Simulation summary

rhombohedral C1 S1 Si1 Zn1 (R3m); PET-OMat-S (machine-learned potential); G_VRH: 88.57 GPa; isotropic Young's modulus in the Voigt–Reuss–Hill (VRH) scheme: 214.8 GPa; single-crystal elastic constant C11: 252.0 GPa; single-crystal elastic constant C12: 55.57 GPa; single-crystal elastic constant C13: 45.55 GPa; single-crystal elastic constant C33: 331.0 GPa
GeSiO4 (Cmmm); PBE0; calculated energy band gap: 6.01 eV
monoclinic Ag5 Cu1 Sn2 (Pm); MACE-MPA-0 (machine-learned potential); formation energy from the elements: 0.01 eV per atom
hexagonal Mo1 N1 (11-20) (P6_3/mmc), t_film = 4.3 Å; PBE; γ_surf: 2.28 J/m²